Calculated properties

At the HSE06 hybrid DFT level, a (0 1 0) slab of BaCu$_2$HfSe$_4$ (space group #23) (11.5 Å film) shows an electron affinity of 3.74 eV.
According to TASK, a neutral missing indium atom (VIn) (next to 4 Sb) in Ga$_3$In$_3$PSb$_5$ (space group #25) (24-atom cell) has a density of states within about 0.4 eV of the Fermi level of 0.305 states/eV per atom.
At the vdW-DF2 level, Br substituting for Se (site 3 of 7) in Ga5Al3TeSe7 (space group P3m1) (1 in 21) (remark: doubtful: the moment doesn't fit the electron count, so bands are partly filled on this k-mesh) shows a calculated gap between filled and empty levels of 0.000 eV.
According to GGA-PBEsol, Si substituting for C (site 2 of 6) in Al4Hf2ZrC6 (space group R3m) (1 in 24) has a density of states within about 0.4 eV of the Fermi level of 0.132 states/eV per atom.
At the GGA-PBEsol level, Fe substituting for Mo (site 2 of 3) in WMo3S2Se6 (space group Pmm2) (1 in 6) shows a calculated gap between filled and empty levels of 0.000 eV.
According to GGA-PBEsol, gallium replacing cobalt (GaCo) in a sheet of CoPtSe$_4$ (1 in 6) has a density of states within about 0.4 eV of the Fermi level of 0.775 states/eV per atom.
According to r2SCAN meta-GGA, barium replacing lanthanum (BaLa) (next to 1 Bi, 3 Sb and 2 Te) in BiLa$_6$Sb$_3$Te$_2$ (space group #2) (1 in 18) has a substitution energy of 0.23 eV.
According to GGA-PBEsol, lanthanum replacing calcium (LaCa) in CaCuF$_5$ (space group #2) (1 in 4) (remark: not the ground state; doubtful: the cells may be in different spin or electronic states, so their differences needn't come from the stated change) has a lattice constant a of 5.518 Å, a lattice constant b of 5.516 Å, a lattice constant c of 7.741 Å and a change in volume per atom of 3.234 %.
At the r2SCAN meta-GGA level, Sb substituting for Se in MgCd3Se4 (space group P-43m) (1 in 16) shows a lattice constant a of 6.114 Å, a mean distance from the doped site to its 4 nearest neighbours of 2.758 Å and a change in volume per atom of 1.401 %.
According to r2SCAN meta-GGA, Sn substituting for Ga (4-fold site) in Ba6Ga5N (space group R-3c) (1 in 10) (remark: doubtful: the average over energy may be far from the value at the Fermi level itself, and can even change the other way) has a density of states within about 0.4 eV of the Fermi level of 0.447 states/eV per atom.
According to PET-OMat-S+D3(BJ) (machine-learned potential), AuGaTe$_3$ (space group #2) (remark: without LO-TO splitting) has a top optical phonon of 228 cm-1.
According to r2SCAN+rVV10, a neutral missing nickel atom (VNi) (site 2 of 2) in CrNi$_2$Rh (space group #22) (32-atom cell) (remark: doubtful) has a density of states within about 0.4 eV of the Fermi level of 1.131 states/eV per atom, a spin polarisation near the Fermi level of -1.22 %, a net spin moment of the cell of 0.854 μB and a largest spin moment on one atom of 2.625 μB.
At the GGA-PBEsol level, AlMn$_2$Mo (space group #123) shows a lattice constant a of 2.945 Å, a lattice constant c of 5.753 Å, a density of 7.749 g/cm³, a mean distance to the nearest neighbour of 2.522 Å and a shortest distance between two atoms of 2.513 Å.
At the DD-RSH-CAM level, potassium replacing niobium (KNb) in ilmenite-type lithium niobate (space group #148) (1 in 8) shows a calculated gap between filled and empty levels of 0.000 eV, a net spin moment of the cell of 2 μB and a largest spin moment on one atom of 0.586 μB.
According to vdW-DF2, a sheet of HfTeSe4 (space group P2/m) (2 layers) has a mean electron mass of 0.19 m_e.
According to GGA-PBEsol, silver replacing copper (AgCu) in Bi$_4$CuNi$_2$ (space group #11) (1 in 4) has a lattice constant a of 3.922 Å, a lattice constant b of 12.59 Å, a lattice constant c of 6.708 Å, a mean distance from the doped site to its 2 nearest neighbours of 2.515 Å and a change in volume per atom of 1.292 %.
According to rMS-RPBEl, Y substituting for Au in A15 Ta3Au (space group Pm-3n) (1 in 8) has a density of states within about 0.4 eV of the Fermi level of 1.049 states/eV per atom.
According to MACE-MPA-0 (machine-learned potential), neutral oxygen at an interstitial site ($\mathrm{O_{i}}$) in Au$_4$Ca$_3$Y (space group #229) (32-atom cell, from the pure elements) has a defect formation energy of -3.52 eV.
According to r2SCAN meta-GGA, AuSb$_2$Sn$_4$ (space group #12) has a shortest distance between two atoms of 2.676 Å.
According to GGA-PBEsol, aluminum replacing gallium (AlGa) in Cu$_2$Ga$_2$NiPdZr$_2$ (space group #115) (1 in 8) has a density of states within about 0.4 eV of the Fermi level of 0.421 states/eV per atom.
At the HSE06 hybrid DFT level, trimanganese silicide (space group #166) shows a density of states within about 0.4 eV of the Fermi level of 0.583 states/eV per atom, a spin polarisation near the Fermi level of -52.83 % and a largest spin moment on one atom of 4.292 μB. As measured, Mn3Si (D0_3, Fm-3m) has an ordered moment of 1.72 μB (for Mn, 4.2 K, C site).
At the GGA-PBEsol level, a (1 1 0) slab of FePtSc$_2$ (space group #123) (11.2 Å film) shows a net moment of 0.20 μB/atom.
At the MS-PBEl level, a neutral H interstitial in Sr2AgSn5 (space group I4mm) (32-atom cell, from the pure elements) (remark: doubtful: it includes the strain energy of another functional's geometry) shows a defect formation energy of 0.17 eV.
According to GGA-PBEsol, a neutral tungsten-on-molybdenum antisite (WMo) in Mo$_2$NbSi$_8$W (space group #139) (24-atom cell, from the pure elements) has a defect formation energy of 0.43 eV.